HSE06 gives Ag on Si's site in 4H-SiC (P63mc) (4H polytype, hexagonal (h) Si site, neutral, 3 unpaired electrons) (remark: from a small supercell, whose images affect the defect strongly) a minimum principal value of the onsite force-constant tensor Φ_ii of the silver atom of 11.5 eV/Å², an on-site force constant of Ag along the intermediate principal axis of 12.0 eV/Å² and an Ag self-force constant along the stiffest principal axis of 12.0 eV/Å².